Ni2GaO4 [No. 227] by r2SCAN+U => rms atomic displacement of nickel per Cartesian direction at 0 K 0.036 Å, rms atomic displacement of gallium per Cartesian direction at 0 K 0.036 Å, rms atomic displacement of oxygen per Cartesian direction at 0 K 0.056 Å
orthorhombic cesium lead bromide [No. 62] by r2SCAN+rVV10 => rms atomic displacement of cesium per Cartesian direction at 0 K 0.051 Å, rms atomic displacement of lead per Cartesian direction at 0 K 0.042 Å, rms atomic displacement of bromine per Cartesian direction at 0 K 0.056 Å
TaRhSn [F-43m] by DFT-r2SCAN => rms atomic displacement of tantalum per Cartesian direction at 0 K 0.028 Å, rms atomic displacement of rhodium per Cartesian direction at 0 K 0.032 Å, rms atomic displacement of tin per Cartesian direction at 0 K 0.032 Å
stannite CZTS by DFT-r2SCAN => rms atomic displacement of copper per Cartesian direction at 0 K 0.053 Å, rms atomic displacement of zinc per Cartesian direction at 0 K 0.048 Å, rms atomic displacement of tin per Cartesian direction at 0 K 0.038 Å, rms atomic displacement of sulfur per Cartesian direction at 0 K 0.050 Å
calcium indate [No. 63] by DFT-r2SCAN => rms atomic displacement of calcium per Cartesian direction at 0 K 0.048 Å, rms atomic displacement of indium per Cartesian direction at 0 K 0.032 Å, rms atomic displacement of oxygen per Cartesian direction at 0 K 0.056 Å
CaScS2F [No. 129] by DFT-r2SCAN => rms atomic displacement of calcium per Cartesian direction at 0 K 0.049 Å, rms atomic displacement of scandium per Cartesian direction at 0 K 0.048 Å, rms atomic displacement of sulfur per Cartesian direction at 0 K 0.053 Å, rms atomic displacement of fluorine per Cartesian direction at 0 K 0.059 Å
Ca2Al3O5(OH)3 [No. 64] by DFT-r2SCAN => rms atomic displacement of calcium per Cartesian direction at 0 K 0.050 Å, rms atomic displacement of aluminum per Cartesian direction at 0 K 0.044 Å, rms atomic displacement of oxygen per Cartesian direction at 0 K 0.059 Å, rms atomic displacement of hydrogen per Cartesian direction at 0 K 0.141 Å
lenaite (silver iron sulfide) by DFT-r2SCAN => rms atomic displacement of silver per Cartesian direction at 0 K 0.055 Å, rms atomic displacement of iron per Cartesian direction at 0 K 0.048 Å, rms atomic displacement of sulfur per Cartesian direction at 0 K 0.055 Å
wurtz-stannite Ag2CdGeS4 by DFT-r2SCAN => rms atomic displacement of silver per Cartesian direction at 0 K 0.056 Å, rms atomic displacement of cadmium per Cartesian direction at 0 K 0.049 Å, rms atomic displacement of germanium per Cartesian direction at 0 K 0.042 Å, rms atomic displacement of sulfur per Cartesian direction at 0 K 0.055 Å
Pt2Te3 [No. 166] by r2SCAN+rVV10 => rms atomic displacement of platinum per Cartesian direction at 0 K 0.030 Å, rms atomic displacement of tellurium per Cartesian direction at 0 K 0.035 Å
sulvanite-type copper niobium sulfide by DFT-r2SCAN => rms atomic displacement of copper per Cartesian direction at 0 K 0.051 Å, rms atomic displacement of niobium per Cartesian direction at 0 K 0.034 Å, rms atomic displacement of sulfur per Cartesian direction at 0 K 0.051 Å
ferruccite (sodium tetrafluoroborate) [No. 63] by DFT-r2SCAN => rms atomic displacement of sodium per Cartesian direction at 0 K 0.071 Å, rms atomic displacement of boron per Cartesian direction at 0 K 0.060 Å, rms atomic displacement of fluorine per Cartesian direction at 0 K 0.074 Å
NbMnGe [No. 189] by DFT-r2SCAN => rms atomic displacement of niobium per Cartesian direction at 0 K 0.034 Å, rms atomic displacement of manganese per Cartesian direction at 0 K 0.041 Å, rms atomic displacement of germanium per Cartesian direction at 0 K 0.037 Å
NaBeAs [P63/mmc] by DFT-r2SCAN => rms atomic displacement of sodium per Cartesian direction at 0 K 0.072 Å, rms atomic displacement of beryllium per Cartesian direction at 0 K 0.068 Å, rms atomic displacement of arsenic per Cartesian direction at 0 K 0.043 Å
C4H8Cl2NpO3 [No. 15] by r2SCAN+rVV10 => rms atomic displacement of neptunium per Cartesian direction at 0 K 0.036 Å, rms atomic displacement of hydrogen per Cartesian direction at 0 K 0.149 Å, rms atomic displacement of carbon per Cartesian direction at 0 K 0.078 Å, rms atomic displacement of oxygen per Cartesian direction at 0 K 0.069 Å, rms atomic displacement of chlorine per Cartesian direction at 0 K 0.067 Å
Tb2SiO4Se [Pbcm] by DFT-r2SCAN => rms atomic displacement of terbium per Cartesian direction at 0 K 0.032 Å, rms atomic displacement of silicon per Cartesian direction at 0 K 0.039 Å, rms atomic displacement of oxygen per Cartesian direction at 0 K 0.053 Å, rms atomic displacement of selenium per Cartesian direction at 0 K 0.042 Å
Heusler Co2FeGa by DFT-r2SCAN => rms atomic displacement of cobalt per Cartesian direction at 0 K 0.037 Å, rms atomic displacement of iron per Cartesian direction at 0 K 0.038 Å, rms atomic displacement of gallium per Cartesian direction at 0 K 0.037 Å
SrRh2As2 [No. 139] by DFT-r2SCAN => rms atomic displacement of strontium per Cartesian direction at 0 K 0.046 Å, rms atomic displacement of rhodium per Cartesian direction at 0 K 0.038 Å, rms atomic displacement of arsenic per Cartesian direction at 0 K 0.042 Å
ordered Cd0.25Zn0.75Te [No. 215] by r2SCAN+rVV10 => rms atomic displacement of cadmium per Cartesian direction at 0 K 0.046 Å, rms atomic displacement of zinc per Cartesian direction at 0 K 0.051 Å, rms atomic displacement of tellurium per Cartesian direction at 0 K 0.040 Å
Mn2Si(P2O7)2 [No. 15] by r2SCAN+U => rms atomic displacement of manganese per Cartesian direction at 0 K 0.046 Å, rms atomic displacement of silicon per Cartesian direction at 0 K 0.040 Å, rms atomic displacement of phosphorus per Cartesian direction at 0 K 0.042 Å, rms atomic displacement of oxygen per Cartesian direction at 0 K 0.061 Å
BaCu9Si4 [No. 140] by DFT-r2SCAN => rms atomic displacement of barium per Cartesian direction at 0 K 0.033 Å, rms atomic displacement of copper per Cartesian direction at 0 K 0.043 Å, rms atomic displacement of silicon per Cartesian direction at 0 K 0.049 Å
MnV4Se8 [F-43m] by DFT-r2SCAN => rms atomic displacement of manganese per Cartesian direction at 0 K 0.046 Å, rms atomic displacement of vanadium per Cartesian direction at 0 K 0.043 Å, rms atomic displacement of selenium per Cartesian direction at 0 K 0.041 Å
HfV2O6 [No. 12] by r2SCAN+U => rms atomic displacement of hafnium per Cartesian direction at 0 K 0.031 Å, rms atomic displacement of vanadium per Cartesian direction at 0 K 0.036 Å, rms atomic displacement of oxygen per Cartesian direction at 0 K 0.059 Å
Lu(OH)2Cl [No. 11] by r2SCAN+rVV10 => rms atomic displacement of lutetium per Cartesian direction at 0 K 0.031 Å, rms atomic displacement of oxygen per Cartesian direction at 0 K 0.056 Å, rms atomic displacement of hydrogen per Cartesian direction at 0 K 0.137 Å, rms atomic displacement of chlorine per Cartesian direction at 0 K 0.055 Å
TlGaTe2 [I4/mcm] by r2SCAN+rVV10 => rms atomic displacement of thallium per Cartesian direction at 0 K 0.051 Å, rms atomic displacement of gallium per Cartesian direction at 0 K 0.047 Å, rms atomic displacement of tellurium per Cartesian direction at 0 K 0.042 Å
keithconnite (Pd20Te7) by DFT-r2SCAN => rms atomic displacement of palladium per Cartesian direction at 0 K 0.044 Å, rms atomic displacement of tellurium per Cartesian direction at 0 K 0.037 Å
potassium heptafluoroniobate [No. 14] by DFT-r2SCAN => rms atomic displacement of potassium per Cartesian direction at 0 K 0.063 Å, rms atomic displacement of niobium per Cartesian direction at 0 K 0.040 Å, rms atomic displacement of fluorine per Cartesian direction at 0 K 0.073 Å
zinc-blende InAs [F-43m] by r2SCAN+rVV10 => rms atomic displacement of indium per Cartesian direction at 0 K 0.042 Å, rms atomic displacement of arsenic per Cartesian direction at 0 K 0.043 Å
GdPS4 [I41/acd] by DFT-r2SCAN => rms atomic displacement of gadolinium per Cartesian direction at 0 K 0.037 Å, rms atomic displacement of phosphorus per Cartesian direction at 0 K 0.047 Å, rms atomic displacement of sulfur per Cartesian direction at 0 K 0.056 Å
CoTi2O2(PO4)2 [P21/c] by r2SCAN+U => rms atomic displacement of cobalt per Cartesian direction at 0 K 0.041 Å, rms atomic displacement of titanium per Cartesian direction at 0 K 0.038 Å, rms atomic displacement of phosphorus per Cartesian direction at 0 K 0.038 Å, rms atomic displacement of oxygen per Cartesian direction at 0 K 0.057 Å
In2Si2O7 [Fd-3m] by DFT-r2SCAN => rms atomic displacement of indium per Cartesian direction at 0 K 0.036 Å, rms atomic displacement of silicon per Cartesian direction at 0 K 0.039 Å, rms atomic displacement of oxygen per Cartesian direction at 0 K 0.050 Å
Sr2CaBiN [No. 123] by r2SCAN+rVV10 => rms atomic displacement of strontium per Cartesian direction at 0 K 0.044 Å, rms atomic displacement of calcium per Cartesian direction at 0 K 0.056 Å, rms atomic displacement of bismuth per Cartesian direction at 0 K 0.036 Å, rms atomic displacement of nitrogen per Cartesian direction at 0 K 0.062 Å